Computed values

Crystal & Symmetry & System & Theory & Remark & A_iso(¹¹⁵In) [MHz] & ¹¹⁵In dipolar hyperfine coupling T (A∥ = A_iso + 2T) [MHz] \\
\hline
bixbyite In2O3 & Ia-3 & Mo_In–Al_In complex, charge +1, spin 1, on the In site with 6 O at a mean 2.18 Å and the In site with 6 O at a mean 2.19 Å, about C1 symmetry, nucleus: In with 6 O at 2.16 to 2.28 Å, 3.38 Å from the atom with the most spin & PBEsol on HSE06 geometries & not a gapped ground state in this method; the isotropic part lacks core polarization & 225 & 1.95 \\
InP & - & P_In defect, charge +1, spin 1/2, about C3v symmetry, nucleus: In with 4 P at 2.54 to 2.65 Å, 4.8 Å from the atom with the most spin, mean of 6 alike & r²SCAN on HSE06 geometries & its structure isn't quite that of the measured centre; the isotropic part lacks core polarization; in a test radical the isotropic part was over 25% off the all-electron value & -14.0 & -1.13 \\
InGaZnO4 & P2/m & W on In's site next to Zn on Ga's site, Ga and Zn ordered in rows, charge 0, spin 1, on the In site with 6 O at a mean 2.19 Å, about Cs symmetry, nucleus: In with 6 O at 2.14 to 2.24 Å, 3.34 Å from the atom with the most spin, mean of 2 alike & r²SCAN on HSE06 geometries & sensitive to the k-mesh; the isotropic part lacks core polarization & 304 & 2.47 \\